Calculated properties

Calculations on the gas-phase dissociative ionization e⁻ + SnH(SiH3) → Sn(SiH3) + H⁺ + 2 e⁻ with r2SCAN-D4//ωB97X-D3(BJ) (remark: not checked against measurements) yield a thermochemical threshold energy at 0 K of 16.10 eV.
With r2SCAN+rVV10, we obtain for polar orthorhombic ZrO2 containing Sn on 3.12% of cation sites and uncompensated V_O on 1.56% of O sites (0 GPa, Zr31SnO63 quasirandom supercell, single configuration) (remark: not checked against measurements) a Hill bulk modulus of 198 GPa and a Hill shear modulus of 103 GPa.
With r2SCAN+rVV10, we obtain for tetragonal (P42/nmc) HfO2 with Sc on 12.5% of the cation sites and compensating vacancies on 3.12% of the O sites (clamped to the polar phase's (111) plane at -2% biaxial strain, in its own lowest orientation, one quasi-random Hf28Sc4O62 cell) (remark: the tetragonal cell is distorted, and is tetragonal only on average) an effective coordination number of Sc of 5.8, a mean bond length of Sc of 2.118 Å, an effective coordination number of Hf of 6.8, a mean bond length of Hf of 2.135 Å, an effective coordination number of O of 3.5 and a mean bond length of O of 2.135 Å.
Calculations on As substituting for Hf (As_Hf) in baddeleyite-type hafnium dioxide (total magnetic moment 1 μB for q = 0 and 0 μB for q = -1) with DD-r2SCAN + one-dimensional multiphonon theory with HSE06 coupling (remark: one charge is never the lowest (negative U); the host also self-traps holes; other routes probably dominate; near or past the s-wave limit, so it only shows fast capture; such values missed their lab check badly, and real capture can be far faster) yield a direct multiphonon capture cross-section at 300 K (hole capture at charge -1) of 2.5e-18 cm².
With r2SCAN+rVV10, we obtain for one Pt atom on free-standing pristine graphene (where it lands, in a periodic sheet of 72 atoms) a work function (on the atom's side) of 4.15 eV.
With r2SCAN+rVV10, we obtain for NH2 adsorbed on CH3-terminated Si(111), with one CH3 on each top Si atom (molecular adsorbate, areal density 0.87 nm⁻²) (remark: at best metastable, as a reacted form is lower in r2SCAN+rVV10; a bond of the surface opens; some Bader basins are ill defined) a net Bader charge on the adsorbate of -0.81 e.
With optB88-vdW//rev-vdW-DF2, we obtain for the step in which adsorbed CH3OH and adsorbed O react to give adsorbed CH3O and adsorbed OH on Ru(0001) (remark: the same calculation in rev-vdW-DF2 missed its lab check) an activation barrier from the separately adsorbed reactants of 0.48 eV.
Calculations on wurtzite AlN with Mg on 16.7% of the cation sites and Si on 16.7% of the cation sites ((0001) film at +2% biaxial strain, one quasi-random Al32Mg8Si8N48 cell) with r2SCAN+rVV10 (remark: not checked against measurements) yield a static permittivity perpendicular to c (at fixed strain) of 8.53 and a static permittivity along c (at fixed strain) of 9.75.
Calculations on tetragonal IrSn4 in I4_1/acd (r2SCAN-optimized geometry) with r2SCAN yield a ballistic conductance per area (across the (001) plane) of 0.270 ×10¹⁵ S/m², a ballistic conductance per area (across the (100) plane) of 0.340 ×10¹⁵ S/m², a ballistic conductance per area (across the (110) plane) of 0.351 ×10¹⁵ S/m², a ballistic conductance per area (across the (101) plane) of 0.341 ×10¹⁵ S/m² and a ballistic conductance per area (across the (111) plane) of 0.351 ×10¹⁵ S/m².
Calculations on the surface dissociation step SiI3CH2CHCH2* + * → SiI2CH2CHCH2* + I* on Ni/Si-terminated NiSi(111) with rev-vdW-DF2 (remark: this method missed its lab check) yield an activation barrier from the adsorbed reactant of 0.34 eV and an energy of the transition state relative to the gas-phase reactant of -1.58 eV.
With PBE0-D3(BJ)//ωB97X-D3(BJ), we obtain for the electron-attachment-induced fragmentation of vapor-phase C2H5F into CH3CHF⁻ and neutral H (parent molecule: fluoroethane) (remark: not checked against measurements) a thermochemical threshold energy at 0 K of 4.14 eV.
Calculations on substitutional F at the O site in an amorphous ZrO2 stack between TiN(001) electrodes with 5.2 extra O/nm² (mixed Ti/Zr site (1 Ti, 2 Zr), 1.9 Å from the electrode's outermost plane at interface 1, 8.6×10¹³ cm⁻²) with HSE06 (remark: one site in one model; only its sign was checked against measurements) yield a shift of the electron barrier (positive if the effective work function rises) of -0.15 eV.